## Si, substitutional gold atom paired with a substitutional tin atom (Au_Si–Sn_Si), charge +1, spin 1, about C3v symmetry, nucleus: Sn with 3 Si at 2.54 Å and 1 Au at 2.70 Å, part of the defect, 2.7 Å from the atom with the most spin
HSE06 results
remark: the ground state is unsure; rough, as it's sensitive to the k-mesh; the isotropic part lacks core polarization
smallest-magnitude principal value of the ¹¹⁹Sn hyperfine tensor: 53.2 MHz
intermediate-magnitude principal value of the ¹¹⁹Sn hyperfine tensor: 53.2 MHz
largest-magnitude principal value of the ¹¹⁹Sn hyperfine tensor: 67.3 MHz

## rutile SnO₂ (P4₂/mnm, no. 136), antimony dopant on a tin site paired with a zinc dopant on a tin site (Sb_Sn–Zn_Sn), charge +1, spin 1, about C1 symmetry, nucleus: Sn with 6 O at 2.00 to 2.16 Å, 2.16 Å from the atom with the most spin, mean of 2 alike
HSE06 results
remark: the isotropic part lacks core polarization
smallest-magnitude principal value of the ¹¹⁹Sn hyperfine tensor: 61.8 MHz
intermediate-magnitude principal value of the ¹¹⁹Sn hyperfine tensor: 64.8 MHz
largest-magnitude principal value of the ¹¹⁹Sn hyperfine tensor: 72.8 MHz